Computed values

CoV (Pm-3m), Mn-for-Co substitution (Mn_Co), 1 out of 16 | r²SCAN (remark: doubtful) | average DOS within approximately ±0.4 eV of the Fermi level: 0.686 states/eV per atom | near-E_F spin polarization: 70.74 % | net μ_spin per cell: 29.37 μ_B | max. atomic spin moment m_s: 1.554 μ_B
vanadium(III) oxyfluoride (Pnma), N-for-O substitution (N_O), 1 out of 8 | r²SCAN | net μ_spin per cell: 15 μ_B | max. atomic spin moment m_s: 1.692 μ_B
Cu2Ni (P-3m1), (0001) surface plane, thickness t = 12.2 Å | WC (remark: doubtful: it includes the strain energy of another functional's geometry) | specific surface energy: 1.7 J m-2
scheelite-type calcium molybdate (I4_1/a), (001) surface plane, thickness t = 5.7 Å | rev-vdW-DF2 (remark: doubtful: it includes the strain energy of another functional's geometry) | specific surface energy: 0.6 J m-2
CuPd2Sc (I4/mmm), (100) surface plane, thickness t = 6.0 Å | HSEsol | E_vac − E_F: 4.0 eV
ordered InP0.5As0.5 (P-6m2) | r²SCAN | E_f: -0.1 eV per atom
Cu3NiPt (Imm2) | PBEsol+SOC | average DOS within approximately ±0.2 eV of the Fermi level: 0.743 states/eV per atom
CoNiSi3Ta (R3m), (11-20) surface plane, thickness t = 3.9 Å | PBEsol | theoretical electronic band gap: 0.0 eV